{"formula": "AlTaO4", "sg": "C2/m, No. 12", "case": "W atom occupying a Ta lattice site, at the defect's most favorable μ limit", "xc": "r2SCAN with HSE06 band edges", "formation energy ΔE_f with the Fermi level at the center of the bandgap [eV]": -0.38}
{"formula": "high-temperature BaGeO3", "case": "La atom occupying a Ba lattice site, at the defect's most favorable μ limit", "xc": "r2SCAN with HSE06 band edges", "formation energy ΔE_f with the Fermi level at the center of the bandgap [eV]": -0.07}
{"formula": "Tl3BS3", "sg": "P21/m", "case": "interstitial B, in the growth that favours it most", "xc": "r2SCAN with HSE06 band edges", "remark": "further charges may be stable", "formation energy ΔE_f with the Fermi level at the center of the bandgap [eV]": 2.24}
{"formula": "double perovskite Ba2CaTeO6", "case": "Ba antisite on the Ca site, at the defect's most favorable μ limit", "xc": "r2SCAN with HSE06 band edges", "remark": "further charges may be stable", "formation energy ΔE_f with the Fermi level at the center of the bandgap [eV]": 1.20}
{"formula": "Ca3In2Si3O12", "sg": "Ia-3d, No. 230", "case": "Mg atom occupying an In lattice site, at the defect's most favorable μ limit", "xc": "r2SCAN with HSE06 band edges", "remark": "further charges may be stable", "formation energy ΔE_f with the Fermi level at the center of the bandgap [eV]": 0.04}
{"formula": "BaY4Si5O17", "sg": "P21/m, No. 11", "case": "Y antisite on the Ba site, at the defect's most favorable μ limit", "xc": "r2SCAN with HSE06 band edges", "formation energy ΔE_f with the Fermi level at the center of the bandgap [eV]": 0.23}
{"formula": "scheelite-type BaMoO4", "case": "Pm atom occupying a Ba lattice site, at the defect's most favorable μ limit", "xc": "r2SCAN with HSE06 band edges", "remark": "further charges may be stable", "formation energy ΔE_f with the Fermi level at the center of the bandgap [eV]": -0.89}
{"formula": "ordered inverse spinel Zn2SnO4", "sg": "P4122, No. 91", "case": "Al atom occupying a Sn lattice site, at the defect's most favorable μ limit", "xc": "r2SCAN with HSE06 band edges", "formation energy ΔE_f with the Fermi level at the center of the bandgap [eV]": 1.44}
{"formula": "HfTiO4", "sg": "I41/a, No. 88", "case": "Nb atom occupying a Hf lattice site, at the defect's most favorable μ limit", "xc": "r2SCAN with HSE06 band edges", "remark": "further charges may be stable", "formation energy ΔE_f with the Fermi level at the center of the bandgap [eV]": -0.50}
{"formula": "ZnGa2S4", "sg": "P-42m", "case": "interstitial Ga, in the growth that favours it most", "xc": "r2SCAN with HSE06 band edges", "remark": "further charges may be stable", "formation energy ΔE_f with the Fermi level at the center of the bandgap [eV]": 1.16}
{"formula": "Ba4SrO5", "sg": "I4/m, No. 87", "case": "interstitial H atom, at the defect's most favorable μ limit", "xc": "r2SCAN with HSE06 band edges", "formation energy ΔE_f with the Fermi level at the center of the bandgap [eV]": 0.40}
{"formula": "BaAg2PdF6", "sg": "C2/m", "case": "interstitial H, in the growth that favours it most", "xc": "r2SCAN with HSE06 band edges", "formation energy ΔE_f with the Fermi level at the center of the bandgap [eV]": 0.97}